Calculated properties

| crystal | symmetry | system | method | remark | result |
|---|---|---|---|---|---|
| Cs2SeS | Pmc21 | - | r2SCAN+rVV10 | - | total magnetic moment per atom 0.0 μB/atom |
| Gd₃Ni₂B₂N₃ | I4/mmm, no. 139 | - | r2SCAN meta-GGA | - | theoretical density 8.73 g cm⁻³; energy relative to competing phases -3 meV per atom; E_coh 6.09 eV/atom; total density of states (TDOS) at E_F 0.28 per eV per atom |
| BaPbSi₂O₆ | P2₁, no. 4 | - | r2SCAN+rVV10 | - | enthalpy of formation -2.8 eV/atom |
| TlNi2Se2 | I4/mmm | (001) surface, another cut, no spin | DFT (PBE) | - | E_surf 0.2 J m⁻² |
| calcium bismuth iodide Ca₂BiI | R3̄m, no. 166 | H interstitial defect (Hᵢ) | the study of a defect (r2SCAN+rVV10, against HSE06's band edges) | - | defect formation energy for a midgap Fermi level, minimized over the allowed atomic chemical potentials 1.09 eV; E_f(H_i⁺, E_F = E_VBM) 0.96 eV |
| TmScPt intermetallic | I4/mmm, no. 139 | - | r2SCAN meta-GGA | 4f moments left out; the magnetic order is undecided | largest local moment 0.12 Bohr magnetons; J_s 0.09 T; abs(P(E_F)) 11 %; lowest energy among non-FM spin configurations, referenced to FM 2.1 meV per magnetic atom |
| NV⁻ defect in diamond containing 0.55% carbon-13 and strained by (+0.5, +0.5, 0)% | - | - | r2SCAN hyperfine tensors | - | nuclear spin memories per defect 0.221 |
| anti-Ruddlesden–Popper Ca₄As₂O | - | - | r2SCAN meta-GGA | - | total magnetic moment per atom 0.0 μB/atom |